First-principles data

Within GGA-PBEsol, ScGaN2 (R3m) (on the lattice of ScAlN2) is found to have a lowest optical phonon frequency at Γ (imaginary shown as negative) of 60.94 cm^-1, an ε_∞ (isotropic average) of 6.606, a directionally averaged long-wavelength refractive index of 2.570 and a n_e − n_o of -0.064.

Ag3VTe4 (P-43m) (+2% biaxial strain in the (110) plane, other dimensions held) was studied in PET-OMat-S (machine-learned potential), where its lowest optical phonon frequency at Γ (imaginary shown as negative) equals 34.85 cm^-1.

Within PET-MAD-S 1.6 (machine-learned potential), CuO (P4₂/mmc) (+4.5% biaxial strain in the (100) plane, other dimensions held) is found to have a lowest optical phonon frequency at Γ (imaginary shown as negative) of 168.5 cm^-1.

BeHgS₂ (P4̄m2) was studied in GGA-PBEsol, where its lowest optical phonon frequency at Γ (imaginary shown as negative) equals 61.50 cm^-1.

Within r²SCAN, Ga3NPSb (P3m1) (+1.5% shear strain between [0001] and [11-20]) is found to have a lowest optical phonon frequency at Γ (imaginary shown as negative) of 49.46 cm^-1.

Within MACE-MPA-0 (machine-learned potential), KRbRuSe2Cl4 (I-4m2) (remark: doubtful: it relaxed to a cell whose proportions differ from the given one's by over 8%) is found to have a lowest optical phonon frequency at Γ (imaginary shown as negative) of -42.79 cm^-1.

AuCu₄Sn (F4̄3m) was studied in GGA-PBEsol, where its lowest optical phonon frequency at Γ (imaginary shown as negative) equals 48.64 cm^-1, its EPC constant λ equals 0.484 and its average distance an electron travels between collisions at 300 K equals 8.258 nm.

Within r²SCAN, NaLuS₂ (R3̄m) (+1.5% biaxial strain in the (0001) plane) is found to have a lowest optical phonon frequency at Γ (imaginary shown as negative) of 119.1 cm^-1, an ε_∞ (isotropic average) of 4.793, a directionally averaged long-wavelength refractive index of 2.189 and a n_e − n_o of -0.284.